[r2SCAN+rVV10] Zr2Pt3Se10 [C2/m]: hole effective mass mh* harmonically averaged over directions = 1.129 mₑ
[rVV10+U+SOC] perovskite GdVO3 (100) surface, slab thickness = 8.4 Å (remark: not the ground state): maximum site-projected spin moment = 6.805 Bohr magnetons, maximum magnitude of the site-projected orbital moment = 0.068 Bohr magnetons
[HSE06] Sc3Pt4In [R-3m], neutral antisite scandium on the indium sublattice (ScIn), supercell size: 32 atoms, reference: pure elements (remark: doubtful: it includes the strain energy of another functional's geometry): E_f = -1.1 eV
[PBEsol] RuCo6 [R-3]: E_f = 0.1 eV atom⁻¹